{"compound": "Co at the (221)[1-10] Σ9 STGB of fcc Rh", "system": "Rh-site substitution, solute areal density 2.31 nm⁻²", "method": "r²SCAN", "smallest distance between an cobalt atom and any rhodium atom [Å]": 2.40, "Bader charge qB of the Co impurity [e]": 0.44, "extra boundary-normal displacement of the grains compared with the clean boundary (positive = expansion) [Å]": -0.07, "magnetic moment of the Co solute [μ_B]": 2.16}